DFT results

Within DFT (PBEsol), chalcopyrite ZnSiN2 (at 4.5 GPa) is found to have a lowest optical phonon at the zone centre (negative if imaginary) of 180.3 cm⁻¹, a mean lattice thermal conductivity at 300 K of 62.36 W/(m K), a lattice thermal conductivity across the c axis at 300 K of 61.48 W/(m K), a lattice thermal conductivity along the c axis at 300 K of 64.10 W/(m K) and a mean lattice thermal conductivity at 300 K with a single isotope of each element of 66.25 W/(m K). Within r2SCAN meta-GGA, lithium niobate-type ZnGeO3 (+3.6% shear strain between [1-100] and [11-20]) (remark: without LO-TO splitting) is found to have a highest zone-center phonon frequency of 754 cm⁻¹. Within HSE06 hybrid DFT, MgY3N (Pm-3m) is found to have a lowest optical phonon at the zone centre (negative if imaginary) of 115.0 cm⁻¹. Within PBEsol+DMFT, orthorhombic AlCr (Cmcm, #63) is found to have a largest lasting moment of a d shell in the paramagnet of 1.047 μB, a largest instantaneous moment of a d shell of 2.312 μB and a mass enhancement of the quasiparticles of 2.187. ZrSn3S7Se (P3m1) (+2.25% shear strain between [11-20] and [1-100]) was studied in rVV10, where its calculated smallest direct gap equals 0.960 eV. orthorhombic AlAuMg (Cmcm, #63) was studied in r2SCAN meta-GGA, where its volume equals 18.0 Å³ per atom. CBrN (Pmmn) (at 4 GPa) was studied in r2SCAN+rVV10, where its volume equals 17.2 Å³ per atom. Within DFT (PBEsol), BaAu2SiS3Se (P1) is found to have a hole mass (harmonic mean over directions) of 0.379 m_e, a shear modulus (Hill average) of 11.25 GPa, a Young's modulus (Hill average) of 30.45 GPa, a Poisson's ratio (Hill average) of 0.354 and a longitudinal speed of sound in a polycrystal of 2.810 km/s.